First-principles data

rev-vdW-DF2 predicts that the band of the antisymmetric P-H stretch of PH2 bonded to Si (one mode per cell) at the reacting site after the step PH3(g) → PH2* + H* (at the two atoms of one dimer (bare Si and bare Si)) on clean Si0.25Ge0.75(001)(2×1) (cell area 2.5 nm²) (remark: the product may have lower forms) has a mean internuclear distance r of the bonds taking part in the stretch of 1.437 angstrom.
r2SCAN+rVV10 gives the band of the Si-O stretch of OH bonded to Si (mixed with the bend of OH bonded to Si; motion of the slab's own bonds; the lower in wavenumber of 2 such; 3 modes per cell) at the reacting site before the step O-H* + SiMe3(NMe2) → O-SiMe3* + HNMe2 on Si0.5Ge0.5(100), with OH on each dimer's Si and H on its Ge, on alternate sides of the row (cell area 1.2 nm²) (remark: one random arrangement of the alloy) a mean internuclear distance r of the bonds taking part in the stretch of 1.660 angstrom, a bond-parallel Cartesian force constant k∥ between the two bonded atoms of 24.3 eV/Å² and a band composition (share of the assigned motion) of 56 %.
r2SCAN+rVV10 gives the band of the Hf-O stretch of OH bonded to two Hf (mixed with the antisymmetric W-F stretch of F bonded to Hf and W; antisymmetric Hf-O stretch of O bonded to three Hf and W; the lower in wavenumber of 2 such; one mode per cell) at the reacting site after the step O-H* + WF6 → O-WF5* + HF on hydroxylated (-111)-oriented monoclinic HfO2 surface with 2.3 × 10¹⁴ terminal and 2.3 × 10¹⁴ bridging OH per cm² (cell area 1.3 nm²) (remark: other bonds also changed, which the equation doesn't show; the product may have lower forms) a mean internuclear distance r of the bonds taking part in the stretch of 2.151 angstrom and a bond-parallel Cartesian force constant k∥ between the two bonded atoms of 5.0 eV/Å².
rev-vdW-DF2 gives the band of the symmetric N-H stretch of hydrogen-bonded NH2 bonded to Hf and Si (one mode per cell) at the reacting site before the step N-H* + N-HfCl3* → (N)2HfCl2* + HCl (earlier: HfCl4 binds at N-H and loses Cl as HCl) on β-Si3N4(0001) surface terminated with 6.0 NH2 and 6.0 NH per nm² (cell area 1.5 nm²) a mean internuclear distance r of the bonds taking part in the stretch of 1.031 angstrom.
r2SCAN+rVV10 gives the band of the O-H stretch of hydrogen-bonded OH bonded to Si (one mode per cell) at the reacting site after the step O-HfCl(OH)2* + H2O → O-Hf(OH)3* + HCl (earlier: HfCl4 binds at O-H and loses Cl as HCl, then H2O replaces the grafted group's Cl with OH, releasing HCl (twice)) on α-cristobalite SiO2(101) with 4.9 single silanols per nm² (1.6 nm² cell) (remark: the product may have lower forms) a mean internuclear distance r of the bonds taking part in the stretch of 0.984 angstrom, a bond-parallel Cartesian force constant k∥ between the two bonded atoms of 39.0 eV/Å² and a hydrogen-bonded H···O separation of 1.77 angstrom.
r2SCAN+rVV10 predicts that the band of the symmetric Si-O stretch of O bonded to two Si (mixed with the symmetric Si-C stretch of CH3 bonded to Si; one mode per cell) at the reacting site after the step O-H* + SiMe3(NMe2) → O-SiMe3* + HNMe2 on OH/Si(111) at 1 ML coverage (one OH atop each surface Si) (cell area 1.2 nm²) (remark: an idealized termination; the product may have lower forms) has a mean internuclear distance r of the bonds taking part in the stretch of 1.641 angstrom, a bond-parallel Cartesian force constant k∥ between the two bonded atoms of 23.5 eV/Å² and a band composition (share of the assigned motion) of 62 %.
PBEsol gives the band of the Ru-C stretch of CH bonded to two C and Ru (mixed with the skeletal bend at CH bonded to two C and Ru; one mode per cell) at the reacting site after the step C5H5* → C5H4* + H* (earlier: Cp is adsorbed alone) on Ru(0001) with no preadsorbed species (cell area 1.0 nm²) (remark: the product may have lower forms) a mean internuclear distance r of the bonds taking part in the stretch of 2.080 angstrom.
r2SCAN+rVV10 predicts that the band of the Sn-O stretch of OH bonded to Sn (one mode per cell) at the reacting site after the step O-SnMe3* + H2O → O-SnMe2(OH)* + CH4 (earlier: SnMe4 binds at O-H and loses Me as CH4) on a-InGaZnO4 with 6.9 surface OH sites per nm² (cell area 1.2 nm²) (remark: one small patch, and a learned potential made the glass; the product may have lower forms) has a mean internuclear distance r of the bonds taking part in the stretch of 1.988 angstrom and a bond-parallel Cartesian force constant k∥ between the two bonded atoms of 16.1 eV/Å².
r2SCAN+rVV10 gives the band of the symmetric Mo-Si stretch of SiH bonded to four Mo (one mode per cell) at the reacting site after the step SiH2Cl* → SiH2* + Cl* (earlier: SiH2Cl2 dissociates at its bond to Cl) on bare Mo(110) (1.1 nm² cell) (remark: the product may have lower forms) a mean internuclear distance r of the bonds taking part in the stretch of 2.604 angstrom and a bond-parallel Cartesian force constant k∥ between the two bonded atoms of 4.8 eV/Å².
r2SCAN+rVV10 gives the band of the Ge-O stretch of O bonded to Ge and Mo (one mode per cell) at the reacting site after the step MoO2Cl* → MoO2* + Cl* (earlier: MoO2Cl2 dissociates at its bond to Cl) on clean p(2×2)-reconstructed Ge(100) surface with asymmetric dimers (cell area 1.3 nm²) (remark: the product may have lower forms) a mean internuclear distance r of the bonds taking part in the stretch of 1.871 angstrom and a bond-parallel Cartesian force constant k∥ between the two bonded atoms of 10.2 eV/Å².
r2SCAN+rVV10 predicts that the band of the O-H stretch of OH bonded to Al and Hf (the higher in wavenumber of 2 such; one mode per cell) at the reacting site after the step O-H* + HfCl4 → O-HfCl3* + HCl on hydroxylated α-Al2O3(1-102) surface with 4.1 terminal and 4.1 bridging OH groups per nm² (cell area 1.2 nm²) (remark: the product may have lower forms) has a mean internuclear distance r of the bonds taking part in the stretch of 0.962 angstrom and a bond-parallel Cartesian force constant k∥ between the two bonded atoms of 49.4 eV/Å².
r2SCAN+rVV10 gives the band of the symmetric Si-C stretch of CH3 bonded to Si (one mode per cell) at the reacting site after the step SiMe3(NMe2) → SiMe3* + NMe2* on Cu(110) with no preadsorbed species (cell area 1.1 nm²) (remark: the product may have lower forms) a mean internuclear distance r of the bonds taking part in the stretch of 1.888 angstrom and a bond-parallel Cartesian force constant k∥ between the two bonded atoms of 12.9 eV/Å².
rev-vdW-DF2 gives the band of the O-H stretch of weakly hydrogen-bonded OH bonded to Al (4 modes per cell) at the reacting site before the step O-H* + HfCl4 → O-HfCl3* + HCl on AlN(10-10) fully covered with Al–OH and N–H groups (one adsorbate per top-layer Al or N) (cell area 0.9 nm²) a mean internuclear distance r of the bonds taking part in the stretch of 0.976 angstrom.